With rev-vdW-DF2//r²SCAN+rVV10, we obtain for the etch step (*O)2SiF(OH) + HF(g) + H2O(g) → (*O)2SiF2 + H2O(g) + H2O(g) (HF replacing OH, with H2O as the proton's relay) on α-quartz SiO2(0001) with a geminal silanol density of 9.7 nm⁻² (cell area 1.44 nm²) (remark: not checked against measurements) an E_coads (both molecules before reaction, negative when bound) of -1.03 eV, an energy of the separated products relative to the separated reactants of 0.12 eV, an E(adsorbed products) − E(separated reactants) of -0.95 eV and a ΔE for desorbing both volatile reaction products of 1.07 eV.
Calculations on the etch step (*NH)2(*O)Si(OH) + HF(g) + NH3(g) → (*NH)(*O)SiF(OH) + *NH2 + NH3(g) (HF breaking the Si-N back bond, with NH3 as the proton's relay) on amorphous Si2N2O surface bearing 1.7 NH2 groups, 3.4 OH groups and 3.4 NH groups per square nanometer (at the silicon atom that originally has 1.62 and 1.66 Å Si-O bonds and 1.70 and 1.73 Å Si-N bonds, losing the 1.73 Å bond, 1.18 nm² per cell) with r²SCAN+rVV10 (remark: not checked against measurements; a proton is already shared or passed in the adsorbed state; one patch of a glass that a learned potential made; one site of one small amorphous model; the surface is metastable, as it has a lower form) yield an E_coads (both molecules before reaction, negative when bound) of -1.86 eV.
With HSE06-D3(BJ)//r²SCAN+rVV10 with a CCSD(T) cluster correction, we obtain for the etch step (*N)2(*NH)SiBr + HF(g) + H2O(g) → (*N)2SiBrF···*NH2 + H2O(g) (HF adding across the Si-N back bond (to *NH), with H2O as the proton's relay) on β-Si3N4(0001) with 6.0 NH2 and 6.0 NH per nm² (1.50 nm² cell) (remark: not checked against measurements; a proton is already shared or passed in the adsorbed state) an E_coads (both molecules before reaction, negative when bound) of -1.17 eV.
With HSE06-D3(BJ)//r²SCAN+rVV10, we obtain for the etch step (*Ge)GeH2(OH) + HF(g) + H2O(g) → *GeH + GeH2F(OH)(g) + H2O(g) (HF breaking the last Ge-Ge back bond, with H2O as the proton's relay) on hydrogen-terminated germanium (111) with one Ge-H bond per top-layer atom (cell area 1.25 nm²) (remark: not checked against measurements) an E_coads (both molecules before reaction, negative when bound) of -1.00 eV, an energy of the separated products relative to the separated reactants of 0.13 eV, an E(adsorbed products) − E(separated reactants) of -0.45 eV and a ΔE for desorbing both volatile reaction products of 0.58 eV.